ωB97X-D3(BJ) gives the gas-phase oxidative addition Pt(CH3)2(cod) + CH3CH2I → Pt(C2H5)(CH3)2(cod)I (cod: 1,5-cyclooctadiene) a Δ_rS(298 K, 1 bar) of -187.2 J/(mol K) and a ZPE contribution to the enthalpy of reaction of 11.6 kJ/mol. ωB97X-D3(BJ) gives the gas-phase insertion Pt(CH3)2(CO)2 + SiHCl → Pt(SiHClCH3)(CH3)(CO)2 a Δ_rS(298 K, 1 bar) of -174.9 J/(mol K) and a ZPE contribution to the enthalpy of reaction of 10.7 kJ/mol. ωB97X-D3(BJ) predicts that the metathesis reaction In(C2H5)2(CH3) + Zn(C2H5)2 → In(C2H5)3 + Zn(C2H5)(CH3) in the gas phase has a Δ_rS(298 K, 1 bar) of -2.9 J/(mol K) and a ZPE contribution to the enthalpy of reaction of -0.6 kJ/mol. ωB97X-D3(BJ) gives the gas-phase reaction SiH2ClOCH3 + CH3OH → SiH2(OCH3)2 + HCl a Δ_rS(298 K, 1 bar) of -23.6 J/(mol K) and a ZPE contribution to the enthalpy of reaction of -9.4 kJ/mol. ωB97X-D3(BJ) gives the gas-phase abstraction SiH(N(CH3)2)3 + Br → SiH(N(CH2)(CH3))(N(CH3)2)2 + HBr a Δ_rS(298 K, 1 bar) of 36.5 J/(mol K) and a ZPE contribution to the enthalpy of reaction of -19.4 kJ/mol. ωB97X-D3(BJ) predicts that the gas-phase abstraction Cu(iPr-amd) + O → Cu(CH3CH(CH2)NC(CH3)NCH(CH3)CH3) + OH (iPr-amd: N,N'-diisopropylacetamidinate) has a Δ_rS(298 K, 1 bar) of 17.6 J/(mol K) and a ZPE contribution to the enthalpy of reaction of -11.1 kJ/mol. ωB97X-D3(BJ) gives the gas-phase protolysis WH2Cp2 + HBr → WH2CpBr + CpH a Δ_rS(298 K, 1 bar) of 55.4 J/(mol K) and a ZPE contribution to the enthalpy of reaction of 4.2 kJ/mol. ωB97X-D3(BJ) gives the gas-phase protonolysis of CpTa(CO)4 by PH3, giving Ta(PH2)(CO)4 and CpH a Δ_rS(298 K, 1 bar) of 28.9 J/(mol K) and a ZPE contribution to the enthalpy of reaction of 1.8 kJ/mol. ωB97X-D3(BJ) predicts that the gas-phase protolysis Sc(Me-amd)Cp2 + CH3OH → Sc(CH3O)Cp2 + HMe-amd (HMe-amd: N,N'-dimethylacetamidine, Me-amd: N,N'-dimethylacetamidinate) has a Δ_rS(298 K, 1 bar) of 20.3 J/(mol K) and a ZPE contribution to the enthalpy of reaction of 2.4 kJ/mol. ωB97X-D3(BJ) predicts that the metathesis reaction WO2Cl2 + In(CH3)3 → WO2(CH3)Cl + In(CH3)2Cl in the gas phase has a Δ_rS(298 K, 1 bar) of -2.1 J/(mol K) and a ZPE contribution to the enthalpy of reaction of 2.7 kJ/mol. ωB97X-D3(BJ) gives the metathesis reaction IrH2F4 + SiH4 → IrH3F3 + SiH3F in the gas phase (remark: a species has a lower, rearranged form; a species is a high-lying quartet, not what would really form) a Δ_rS(298 K, 1 bar) of 22.5 J/(mol K) and a ZPE contribution to the enthalpy of reaction of 3.7 kJ/mol. ωB97X-D3(BJ) predicts that the gas-phase ligand exchange RuOF4 + SiCl4 → RuOClF3 + SiCl3F has a Δ_rS(298 K, 1 bar) of 22.1 J/(mol K) and a ZPE contribution to the enthalpy of reaction of 0.5 kJ/mol.